DFT results

- BiCaN in Pmmn: PET-OMAD-S (machine-learned potential) Voigt–Reuss–Hill shear modulus 25.71 GPa, isotropic Young's modulus in the Voigt–Reuss–Hill (VRH) scheme 66.29 GPa, ν (Hill average) 0.289, isotropic aggregate VP 3.532 km/s, transverse elastic wave velocity in the polycrystal 1.923 km/s, θD^el 231.7 K
- Al3GaGe4Pt4 in P-43m: PET-OMat-S (machine-learned potential) Voigt–Reuss–Hill shear modulus 23.95 GPa, isotropic Young's modulus in the Voigt–Reuss–Hill (VRH) scheme 67.34 GPa, ω_max(Γ) of the simulation cell 270.6 cm-1, enthalpy of mixing ΔH_mix from the F-43m end members PtGaGe and PtAlGe -0.869 meV per atom, ν (Hill average) 0.406, isotropic aggregate VP 4.014 km/s
- LiGeNO in Pmmn: DFT-PBEsol Voigt–Reuss–Hill shear modulus 111.8 GPa, isotropic Young's modulus in the Voigt–Reuss–Hill (VRH) scheme 265.1 GPa, ν (Hill average) 0.185, isotropic aggregate VP 7.445 km/s, transverse elastic wave velocity in the polycrystal 4.629 km/s
- LiNaSe in P4/nmm: DFT-PBEsol Voigt–Reuss–Hill shear modulus 20.52 GPa, isotropic Young's modulus in the Voigt–Reuss–Hill (VRH) scheme 50.60 GPa, c11 66.56 GPa, c12 7.18 GPa, c13 20.33 GPa
- AsIn7N2P4 in R3m: MACE-MPA-0 (machine-learned potential) Voigt–Reuss–Hill shear modulus 26.29 GPa, isotropic Young's modulus in the Voigt–Reuss–Hill (VRH) scheme 70.09 GPa, c11 108.5 GPa, c12 47.58 GPa, c13 46.75 GPa, c33 132.2 GPa
- SrLaAg2Pb2 in P-3m1: PET-MAD-S 1.6 (machine-learned potential) Voigt–Reuss–Hill shear modulus 25.19 GPa, isotropic Young's modulus in the Voigt–Reuss–Hill (VRH) scheme 64.16 GPa, c11 97.26 GPa, c12 30.67 GPa, c13 31.44 GPa, c33 56.96 GPa
- theta-Al2O3 in C2/m: PET-OMAD-S (machine-learned potential) Voigt–Reuss–Hill shear modulus 103.6 GPa, isotropic Young's modulus in the Voigt–Reuss–Hill (VRH) scheme 262.1 GPa, ω_max(Γ) of the simulation cell 812.0 cm-1, ν (Hill average) 0.265, isotropic aggregate VP 9.506 km/s, transverse elastic wave velocity in the polycrystal 5.373 km/s; vs measured: Al2O3 (R-3c): Poisson's ratio 0.24 (cutting tool ceramic); Al2O3 (corundum, R-3c): Young's modulus 400 GPa; Al2O3 (phase not stated): transverse speed of sound 6.4 km/s; Al2O3 (α (corundum), R-3c): shear modulus 159 GPa (ceramic, 99.9% pure); Al2O3 (α, R-3c): longitudinal speed of sound 11.2 km/s
- Al9CuMo2 in P312: PET-MAD-S 1.6 (machine-learned potential) Voigt–Reuss–Hill shear modulus 68.48 GPa, isotropic Young's modulus in the Voigt–Reuss–Hill (VRH) scheme 171.3 GPa, c11 175.4 GPa, c12 81.01 GPa, c13 66.45 GPa, c33 265.0 GPa
- Ta2Pt3 in I4/mmm: PET-OMat-S (machine-learned potential) Voigt–Reuss–Hill shear modulus 97.55 GPa, isotropic Young's modulus in the Voigt–Reuss–Hill (VRH) scheme 255.6 GPa, c11 394.7 GPa, c12 105.4 GPa, c13 157.7 GPa, c33 389.9 GPa
- Co5Ni in P2/m: PET-OMat-S (machine-learned potential) Voigt–Reuss–Hill shear modulus 97.05 GPa, isotropic Young's modulus in the Voigt–Reuss–Hill (VRH) scheme 244.7 GPa, ν (Hill average) 0.261, isotropic aggregate VP 5.765 km/s, transverse elastic wave velocity in the polycrystal 3.280 km/s, θD^el 490.4 K
- Be2Bi3Ge2P in C2: PET-OMat-S (machine-learned potential) Voigt–Reuss–Hill shear modulus 28.91 GPa, isotropic Young's modulus in the Voigt–Reuss–Hill (VRH) scheme 72.71 GPa, ω_max(Γ) of the simulation cell 558.3 cm-1, ν (Hill average) 0.258, isotropic aggregate VP 3.658 km/s, transverse elastic wave velocity in the polycrystal 2.091 km/s
- K3La3S3Se2Te in Cm: MACE-MPA-0 (machine-learned potential) Voigt–Reuss–Hill shear modulus 17.92 GPa, isotropic Young's modulus in the Voigt–Reuss–Hill (VRH) scheme 44.61 GPa, ω_max(Γ) of the simulation cell 204.5 cm-1, enthalpy of mixing ΔH_mix from the R3m end members KLaSSe and KLaSTe 4.354 meV per atom, ν (Hill average) 0.245, isotropic aggregate VP 3.682 km/s